Relaxed structures from a DFT study of the step O-H* + HfCl4 → O-HfCl3* + HCl on amorphous Al2O3 with 7.2 OH per nm²

They can include metastable forms, forms that only their symmetry keeps from distorting, and reference structures, such as a clean host or a free molecule. Many lattices were held, and may come from another functional. Learned potentials proposed many of the starting structures, and made any amorphous part.

A slab (36 Al, 3 Cl, 13 H, 1 Hf and 61 O atoms), relaxed in r2SCAN+rVV10 with the first 52 atoms held:
114
Lattice="10.3634 0 0 -0.0736 10.699 0 0 0 24" pbc="T T F"
H 0.559 4.656 4.75
H 9.607 0.713 4.948
H 5.632 10.403 5.481
O 9.748 10.666 5.511
O 0.467 5.129 5.578
H 9.216 6.821 5.821
O 5.081 10.394 6.27
H 1.074 0.032 6.446
H 5.85 3.325 6.361
O 8.667 6.339 6.453
O 9.895 2.857 6.606
O 7.309 9.059 6.673
O 7.394 1.112 6.758
O 5.21 2.731 6.763
Al 9.449 4.684 6.831
Al 8.641 10.293 6.847
O 2.407 3.369 6.88
Al 1.776 5.05 6.854
O 2.843 6.349 6.856
O 1.708 0.529 7.031
Al 1.059 2.227 7.235
Al 5.694 1.061 7.376
O 7.882 4.029 7.389
O 9.609 8.793 7.406
Al 5.698 9.097 7.53
Al 8.473 2.212 7.6
Al 8.071 7.672 7.608
O 3.776 9.044 7.951
Al 3.864 3.176 8.086
O 0.419 4.942 8.076
O 9.387 0.712 8.174
Al 3.141 7.388 8.182
Al 2.936 10.63 8.25
O 4.031 1.361 8.259
O 6.329 7.542 8.278
O 5.972 10.427 8.722
Al 6.879 4.149 8.864
O 5.134 4.168 8.924
Al 10.305 8.272 8.91
O 0.801 2.328 8.995
O 9.011 7.104 9.11
O 1.593 7.613 9.079
O 7.605 2.534 9.253
O 2.728 4.054 9.369
O 4.096 6.629 9.424
Al 0.226 0.58 9.489
Al 0.954 4.024 9.532
O 1.936 10.629 9.705
O 7.274 5.504 9.872
Al 5.875 6.843 9.933
O 9.971 9.604 10.002
Al 4.009 4.947 10.354
Al 5.892 10.127 10.394
Al 8.89 5.954 10.472
O 10.03 4.537 10.675
Al 8.038 1.813 10.834
Al 1.99 7.242 10.823
O 9.742 1.297 10.959
O 6.38 8.457 10.953
O 4.391 10.547 11.246
O 6.874 0.589 11.321
O 2.478 5.629 11.349
O 5.231 5.977 11.357
O 0.254 7.378 11.377
Al 2.558 10.376 11.426
O 4.541 3.56 11.499
Al 10.115 9.094 11.649
O 2.742 8.52 11.783
O 7.739 3.101 12.013
O 2.304 1.423 12.067
O 8.577 5.897 12.285
O 0.901 10.209 12.262
Al 0.397 1.186 12.464
Al 3.543 2.531 12.504
Al 6.053 3.329 12.514
Al 9.598 4.303 12.501
Al 7.086 8.495 12.635
O 8.836 8.565 12.712
Al 5.373 0.218 12.796
O 0.129 2.847 13.095
Al 2.242 5.406 13.115
Al 5.153 6.152 13.058
O 5.096 1.91 13.225
O 0.509 5.429 13.245
Al 9.925 6.989 13.181
O 2.605 3.692 13.502
O 6.657 9.992 13.525
H 1.673 3.322 13.577
O 6.041 4.706 13.594
O 3.52 6.572 13.601
O 6.495 7.16 13.594
O 3.92 9.978 13.633
Al 2.851 8.334 13.66
O 9.488 0.756 13.755
O 0.996 7.987 13.843
Al 7.554 5.679 14.057
O 8.698 4.177 14.206
Al 9.191 2.429 14.405
Al 8.057 10.586 14.495
H 3.903 10.01 14.613
O 9.042 6.636 14.745
H 0.834 8.289 14.749
O 7.654 1.59 15.023
O 2.978 8.674 15.394
H 7.021 1.926 15.662
H 8.359 8.603 15.765
O 8.484 9.554 15.766
O 10.005 3.015 15.921
Hf 9.686 5.126 15.941
Cl 1.696 5.6 16.007
H 2.882 7.979 16.047
Cl 7.097 5.29 16.336
H 0.031 2.533 16.655
Cl 9.68 5.301 18.292

A slab (36 Al, 3 Cl, 13 H, 1 Hf and 61 O atoms), relaxed in rev-vdW-DF2 with the first 52 atoms held:
114
Lattice="10.3634 0 0 -0.0736 10.699 0 0 0 24" pbc="T T F"
H 0.559 4.656 4.75
H 9.607 0.713 4.948
H 5.632 10.403 5.481
O 9.748 10.666 5.511
O 0.467 5.129 5.578
H 9.216 6.821 5.821
O 5.081 10.394 6.27
H 1.074 0.032 6.446
H 5.85 3.325 6.361
O 8.667 6.339 6.453
O 9.895 2.857 6.606
O 7.309 9.059 6.673
O 7.394 1.112 6.758
O 5.21 2.731 6.763
Al 9.449 4.684 6.831
Al 8.641 10.293 6.847
O 2.407 3.369 6.88
Al 1.776 5.05 6.854
O 2.843 6.349 6.856
O 1.708 0.529 7.031
Al 1.059 2.227 7.235
Al 5.694 1.061 7.376
O 7.882 4.029 7.389
O 9.609 8.793 7.406
Al 5.698 9.097 7.53
Al 8.473 2.212 7.6
Al 8.071 7.672 7.608
O 3.776 9.044 7.951
Al 3.864 3.176 8.086
O 0.419 4.942 8.076
O 9.387 0.712 8.174
Al 3.141 7.388 8.182
Al 2.936 10.63 8.25
O 4.031 1.361 8.259
O 6.329 7.542 8.278
O 5.972 10.427 8.722
Al 6.879 4.149 8.864
O 5.134 4.168 8.924
Al 10.305 8.272 8.91
O 0.801 2.328 8.995
O 9.011 7.104 9.11
O 1.593 7.613 9.079
O 7.605 2.534 9.253
O 2.728 4.054 9.369
O 4.096 6.629 9.424
Al 0.226 0.58 9.489
Al 0.954 4.024 9.532
O 1.936 10.629 9.705
O 7.274 5.504 9.872
Al 5.875 6.843 9.933
O 9.971 9.604 10.002
Al 4.009 4.947 10.354
Al 5.897 10.139 10.409
Al 8.899 5.969 10.502
O 10.025 4.526 10.699
Al 8.046 1.827 10.85
Al 1.981 7.233 10.839
O 9.75 1.301 10.982
O 6.385 8.458 10.969
O 4.391 10.555 11.276
O 6.879 0.602 11.356
O 2.464 5.609 11.369
O 5.229 5.98 11.378
O 0.224 7.358 11.385
Al 2.554 10.375 11.442
O 4.545 3.55 11.512
Al 10.098 9.091 11.664
O 2.739 8.511 11.81
O 7.765 3.126 12.047
O 2.292 1.428 12.081
O 8.549 5.899 12.33
O 0.897 10.198 12.295
Al 0.392 1.182 12.507
Al 3.536 2.535 12.543
Al 6.059 3.336 12.548
Al 9.552 4.282 12.541
Al 7.067 8.489 12.67
Al 5.366 0.221 12.845
O 8.825 8.572 12.757
Al 2.219 5.394 13.149
Al 5.128 6.154 13.09
O 0.131 2.844 13.168
Al 9.895 6.985 13.237
O 5.098 1.92 13.282
O 0.482 5.425 13.302
H 1.633 3.307 13.614
O 2.587 3.681 13.563
O 6.65 9.99 13.581
O 6.011 4.702 13.656
O 3.491 6.574 13.651
O 6.465 7.168 13.658
Al 2.824 8.345 13.71
O 3.894 9.994 13.682
O 9.485 0.745 13.82
O 0.965 8.002 13.893
Al 7.517 5.675 14.157
O 8.678 4.168 14.292
Al 9.196 2.417 14.505
Al 8.063 10.55 14.575
H 3.871 10.021 14.675
O 9.015 6.646 14.825
H 0.786 8.345 14.794
O 7.662 1.557 15.143
O 2.942 8.712 15.458
H 7.028 1.885 15.801
H 8.421 8.529 15.788
O 8.503 9.495 15.842
O 10.019 3.021 16.022
Hf 9.681 5.138 16.033
Cl 1.684 5.622 16.1
H 2.86 8.016 16.127
Cl 7.063 5.285 16.427
H 0.074 2.537 16.752
Cl 9.646 5.346 18.385

A slab (36 Al, 3 Cl, 13 H, 1 Hf and 61 O atoms), relaxed in PBEsol with the first 52 atoms held:
114
Lattice="10.3634 0 0 -0.0736 10.699 0 0 0 24" pbc="T T F"
H 0.559 4.656 4.75
H 9.607 0.713 4.948
H 5.632 10.403 5.481
O 9.748 10.666 5.511
O 0.467 5.129 5.578
H 9.216 6.821 5.821
O 5.081 10.394 6.27
H 1.074 0.032 6.446
H 5.85 3.325 6.361
O 8.667 6.339 6.453
O 9.895 2.857 6.606
O 7.309 9.059 6.673
O 7.394 1.112 6.758
O 5.21 2.731 6.763
Al 9.449 4.684 6.831
Al 8.641 10.293 6.847
O 2.407 3.369 6.88
Al 1.776 5.05 6.854
O 2.843 6.349 6.856
O 1.708 0.529 7.031
Al 1.059 2.227 7.235
Al 5.694 1.061 7.376
O 7.882 4.029 7.389
O 9.609 8.793 7.406
Al 5.698 9.097 7.53
Al 8.473 2.212 7.6
Al 8.071 7.672 7.608
O 3.776 9.044 7.951
Al 3.864 3.176 8.086
O 0.419 4.942 8.076
O 9.387 0.712 8.174
Al 3.141 7.388 8.182
Al 2.936 10.63 8.25
O 4.031 1.361 8.259
O 6.329 7.542 8.278
O 5.972 10.427 8.722
Al 6.879 4.149 8.864
O 5.134 4.168 8.924
Al 10.305 8.272 8.91
O 0.801 2.328 8.995
O 9.011 7.104 9.11
O 1.593 7.613 9.079
O 7.605 2.534 9.253
O 2.728 4.054 9.369
O 4.096 6.629 9.424
Al 0.226 0.58 9.489
Al 0.954 4.024 9.532
O 1.936 10.629 9.705
O 7.274 5.504 9.872
Al 5.875 6.843 9.933
O 9.971 9.604 10.002
Al 4.009 4.947 10.354
Al 5.89 10.133 10.404
Al 8.901 5.966 10.491
O 10.02 4.524 10.687
Al 8.042 1.819 10.843
Al 1.979 7.223 10.825
O 9.746 1.297 10.972
O 6.377 8.455 10.963
O 6.864 0.606 11.345
O 4.387 10.55 11.261
O 2.463 5.609 11.366
O 5.233 5.972 11.365
O 0.218 7.345 11.364
Al 2.557 10.372 11.435
O 4.54 3.556 11.514
Al 10.111 9.081 11.657
O 2.733 8.509 11.779
O 7.763 3.115 12.04
O 2.296 1.418 12.077
O 8.546 5.889 12.311
O 0.904 10.192 12.285
Al 0.401 1.175 12.484
Al 3.53 2.538 12.537
Al 6.055 3.328 12.535
Al 9.548 4.273 12.516
Al 7.069 8.485 12.655
O 8.827 8.563 12.737
Al 5.365 0.218 12.823
O 0.143 2.841 13.137
Al 5.135 6.141 13.072
Al 2.213 5.398 13.15
Al 9.895 6.971 13.202
O 5.092 1.915 13.264
O 0.471 5.407 13.282
H 1.58 3.306 13.53
O 2.556 3.676 13.528
O 6.022 4.695 13.641
O 3.503 6.572 13.631
O 6.471 7.157 13.634
O 3.908 9.968 13.647
O 6.653 9.987 13.554
Al 2.828 8.336 13.652
O 9.493 0.743 13.779
O 0.979 7.968 13.837
Al 7.529 5.673 14.118
O 8.681 4.156 14.257
Al 9.199 2.406 14.464
Al 8.079 10.538 14.528
H 3.853 9.953 14.646
O 9.02 6.644 14.786
H 0.853 8.268 14.763
O 7.691 1.534 15.12
O 2.9 8.725 15.397
H 8.476 8.499 15.67
H 7.059 1.854 15.782
O 8.497 9.467 15.782
O 10.039 3.021 15.959
Hf 9.695 5.12 15.964
Cl 1.682 5.665 16.033
H 2.881 8.018 16.061
Cl 7.119 5.291 16.395
H 0.065 2.552 16.714
Cl 9.701 5.228 18.314
